formula, space group, case, functional, remark, result
Mg4HgSe2Te3, R3m, -0.8% uniaxial strain parallel to [11-20], DFT-PBEsol, -, orientationally averaged effective hole mass (harmonic average) 0.234 m_0; strain energy 0.240 meV per atom; uniaxial stress σ (positive in tension) -0.308 GPa
Hg3MgS2Se2, Fmm2, fixed MgCd3S2Se2 cell, revPBE0, -, calculated E_gap 1.73 eV
Sn2NiMgO6, R3, ferromagnetically ordered, PBEsol+U, -, net magnetic moment μ 0.20 Bohr magnetons per atom
Ti4CoCu, P4/mmm, -0.5% biaxial strain in the (110) plane, PET-OMat-S (machine-learned potential), -, mean atomic volume 14.8 Å³/atom
CoPtGeSi, P4mm, -, MVS, -, N(E) within ~0.2 eV of E_F 0.686 states/eV per atom; Fermi-surface average of v_F 2.738 10⁵ m/s
Mo2TiSi3Ge3, C2, +1.2% uniaxial strain parallel to [010], PET-OMAD-S (machine-learned potential), -, strain energy 1.669 meV per atom; uniaxial stress σ (positive in tension) 3.088 GPa
Pb2Rb2AsP, R3m, -, SevenNet-l3i5 (machine-learned potential), -, mean atomic volume 36.8 Å³/atom
ZrLaSbO6, P312, -, vdW-DF-C09, doubtful, orientationally averaged effective hole mass (harmonic average) 2.708 m_0
Cu5Co2, R-3m, -, DFT-PBEsol, -, E_form 0.03 eV/atom
TiMo2WSe8, P3m1, +3.6% uniaxial strain parallel to [11-20], BEEF-vdW, -, mean atomic volume 23.2 Å³/atom
MoTaTi2Ge2, Pmc2_1, -, DFT-PBEsol, -, E_form -0.56 eV/atom
Na4HClBr2, P2/m, -, DFT-PBEsol, -, orientationally averaged effective hole mass (harmonic average) 2.051 m_0; polycrystalline shear modulus in the Voigt-Reuss-Hill approximation 12.61 GPa; Young's modulus (Voigt–Reuss–Hill average) 31.78 GPa; ν_H 0.260; aggregate compressional wave velocity V_P 3.827 km s⁻¹